Computed values

formula & case & theory & remark & free holes per dopant \\
\hline
Zn-doped GaN (P63mc, 6.25% of Ga sites substituted, 2.7×10²¹ cm⁻³) & periodically repeated neutral dopants, lattice constants fixed at the undoped r2SCAN values, no SOC & DFT-r2SCAN & not checked against measurements; one dopant per cell can't show mixed charge states & 1 \\